{"compound": "clean (010) face of orthorhombic NiSi (Pnma, shortest axis b)", "system": "surface Ni atom (bonded to 4 Si, and to S of the adsorbate; 0.2 Å above the adsorbate-free surface's top heavy atom) beside intact adsorbed MeSH, coverage 0.89 × 10¹⁴ cm⁻²", "method": "PBEsol ΔSCF on r2SCAN+rVV10 geometries", "remark": "its lab check passed, but had no case like this; the thin slab distorts; the surface is metastable, as it has a lower form; at best metastable, as a reacted form is lower", "nickel 2p3/2 core-electron binding energy shift (ΔCEBE) from the same level in the substrate [eV]": -0.63}
{"compound": "molybdenum phosphide", "space_group": "P-6m2, No. 187", "system": "freestanding 1.11 nm thick membrane with (0001) surface orientation, made, 7-atomic-layer slab, Mo termination on both surfaces, ordered F overlayer adsorbed on the upper one at a coverage of 5.5 atoms/nm², 300 K, current ∥ [11-20]", "method": "RPBE on rescaled r2SCAN geometries", "remark": "not checked against measurements; functionals differ widely on its moments", "ballistic conductance per unit width for a Fermi level shift of -0.2 eV [G₀/nm]": 9.04, "ballistic conductance per unit width for a Fermi level shift of -0.1 eV [G₀/nm]": 8.61, "ballistic conductance per unit width for a Fermi level shift of +0.1 eV [G₀/nm]": 7.18, "ballistic conductance per unit width for a Fermi level shift of +0.2 eV [G₀/nm]": 6.96}
{"compound": "amorphous Sc2O3", "system": "reaction Sc-O + H2O → Sc-OH + H-O of one molecule with one Sc-O bond, at one 2.11 Å bond picked for a low transition state and for a low product, with the attacked Sc bonded to 6 O, and the leaving O to 4 Sc at angles of 101°, 104° and 113° to the bond", "method": "r2SCAN on r2SCAN+rVV10 geometries", "remark": "the same calculation in r2SCAN+rVV10 missed its lab check on reaction energies; a learned potential made the glass; other bonds change too; the search is unsure in glasses with a metal; the attacked bond doesn't fully break", "reaction energy ΔE referenced to the isolated molecule and the bare glass, negative if favorable [eV]": -0.69}
{"compound": "gaseous Mo(NMe2)3", "system": "name: tris(dimethylamido)molybdenum", "method": "PBE0-D3(BJ)//ωB97X-D3(BJ)", "remark": "not checked against measurements; a ground state's spin is unsure", "adiabatic ionization potential [eV]": 5.66}